Computed values

## La on Hf's site in a stack of monoclinic HfO2(010) between TiN(001) electrodes, 4.5 Å from the electrode's outer plane at interface 1, in the monoclinic HfO2, at a site bonded to 6 O, 9.4×10¹³ per cm²
hybrid DFT (HSE06) results
remark: one site in one model; the defect moves or rebonds away from this site; includes a wider rearrangement of the stack; a hybrid's energy for a metal is a doubtful reference; not checked against measurements
E<sub>form</sub> at the electrode E<sub>F</sub> vs. dhcp La and hcp Hf: -1.48 eV

## loss of one Br atom from adsorbed CH<sub>3</sub>Br to the surface, forming CH<sub>3</sub>* and Br*, on Si-terminated MoSi<sub>2</sub>(112) in the tetragonal phase
RPBE//rev-vdW-DF2 results
activation energy (E<sub>a</sub>) relative to the adsorbed reactant state: 0.64 eV
transition-state energy referenced to the vapor-phase reactant: 0.68 eV

## the reaction Ti(N(CH3)2)2Cl2* + AlI2* → Ti(N(CH3)2)2Cl* + AlClI2* on Al-terminated Al3Ti(110)
rev-vdW-DF2 results
remark: this method missed its lab check; further bonds break past the saddle
reaction barrier referenced to the separately adsorbed reactants: 0.55 eV

## intermediate species in the vapor-phase ligand exchange of InF₃ with AlCl₃ producing InClF₂ and AlCl₂F, singlet state, after bond formation but before bond cleavage
ωB97X-D3(BJ) results
indium–fluorine distance for the bond that the reaction cleaves: 2.14 Å
In-F MBO (bond broken on reaction): 0.30
aluminum–chlorine distance for the bond that the reaction cleaves: 2.29 Å
Al-Cl MBO (bond broken on reaction): 0.70
distance between the In and Cl atoms that become bonded in the reaction: 2.43 Å
Mayer bond order for the indium–chlorine bond established in the course of the reaction: 0.56